Calculations on Ge on Al's site next to a vacancy of O in α-Al2O3 [R-3c] (charge 0, spin 1/2, about C1 symmetry, nucleus: Al with 5 O at 1.82 to 1.98 Å, 3.18 Å from the atom with the most spin) with r2SCAN on HSE06 geometries (remark: the isotropic part lacks core polarization) yield an isotropic hyperfine parameter a for ²⁷Al of 108 MHz and a ²⁷Al anisotropic hyperfine constant b (A∥ = a + 2b) of 8.74 MHz.